First-principles data

product complex of the vapor-phase ligand redistribution WH2(O)F2 + BH3 → WH3(O)F + BH2F, singlet
functional: ωB97X-V
additional inter-reactant W–B bond distance: 2.58 Å
MBO of the extra W–B bond between the two reactants: 0.20
additional inter-reactant W–H bond distance: 1.87 Å
MBO of the extra W–H bond between the two reactants: 0.44
additional inter-reactant F–B bond distance: 1.50 Å
MBO of the extra F–B bond between the two reactants: 0.70